Simulation summary

With HSE06 hybrid DFT, we obtain for chromium trihydride (space group Pm-3m, No. 221) a calculated band gap of 0.0 eV.
With GGA-PBEsol, we obtain for Cu3In2 (space group Cmce, No. 64) a calculated band gap of 0.0 eV.
With HSE06+D3, we obtain for CdI2-type nickel dioxide (ε_[1-100] = +1.6%, uniaxial) (remark: doubtful: the k-points may have missed a band edge, or a crossing of bands) a calculated band gap of 2.5 eV.
With SCAN+rVV10, we obtain for MoSn2Se3Te3 (space group P3m1) a calculated band gap of 0.0 eV.
With GGA-PBEsol, we obtain for Pt3Ni4Cu (space group I4/mmm, No. 139) (under 10 GPa) a calculated band gap of 0.0 eV.
With GGA-PBEsol, we obtain for In2Al5As4P3 (space group R3m, No. 160) (under 0.5 GPa) a calculated band gap of 0.7 eV.
Calculations on LiSr2AuO4 (space group P4/mmm, No. 123) ((001) in-plane biaxial strain of -2%) with HSEsol yield a calculated band gap of 2.7 eV.
Calculations on MgAl2HfO6 (space group R3, No. 146) with GGA-PBEsol yield a calculated band gap of 5.2 eV.
With HSE06 hybrid DFT, we obtain for ordered RuSi0.75Ge0.25 (space group R3, No. 146) (ε_[1-100] = -1.2%, uniaxial) a calculated band gap of 0.7 eV.
With M06-SX, we obtain for ZnSn2O3 (space group P4mm) a calculated band gap of 1.8 eV.
With HSE06 hybrid DFT, we obtain for TaV7 (space group I4/mmm, No. 139) a calculated band gap of 0.0 eV.
With HSE06 hybrid DFT, we obtain for HgZn6Te7 (space group R3m, No. 160) a calculated band gap of 1.4 eV.
With r2SCAN meta-GGA, we obtain for LuNiGa2 (space group Cmcm, No. 63) a calculated band gap of 0.0 eV.
Calculations on HoNi3B2 (space group P6/mmm, No. 191) with HISS (remark: not the ground state) yield a calculated band gap of 0.0 eV.
Calculations on Ca3Fe2O5Br2 (space group I4/mmm, No. 139) with PBEsol+DMFT yield a calculated band gap of 2.0 eV.
With HSE06 hybrid DFT, we obtain for wurtzite-derived zinc silicon nitride (shear strain of +3.6% between the [100] and [010] directions) a calculated band gap of 4.8 eV.
Calculations on C2H8ClN5O (space group P-1, No. 2) (ε_[001] = -4.5%, uniaxial) with HSE06+D3(BJ) yield a calculated band gap of 5.9 eV.
With HSE06 hybrid DFT, we obtain for Ba2RuPbS6 (space group P4/mmm, No. 123) a calculated band gap of 0.0 eV.
With HSE06 hybrid DFT, we obtain for NaMg2AlSeS3 (space group Cm, No. 8) ((010) in-plane biaxial strain of -1%) a calculated band gap of 4.2 eV.
With TM, we obtain for Hf2Zr6ON (space group Fm-3m, No. 225) (ε_[110] = -1%, uniaxial) a calculated band gap of 0.0 eV.
Calculations on C18H12F4 (space group P-1, No. 2) with HSE06+D3 yield a calculated band gap of 2.3 eV.
With PBEsol+U, we obtain for Sr2Ti2Sb2OF2 (space group I4/mmm, No. 139) ((001) biaxial strain, ε∥ = +2.25%, ε⊥ = 0) a calculated band gap of 0.0 eV.
Calculations on VRh3 (space group Pm-3m, No. 221) ((111) in-plane biaxial strain of +0.8%) with HSE06 hybrid DFT yield a calculated band gap of 0.0 eV.
Calculations on ordered Ta0.6Nb0.4C (space group Immm, No. 71) ((010) in-plane biaxial strain of +2.25%) with r²SCAN+SOC yield a calculated band gap of 0.0 eV.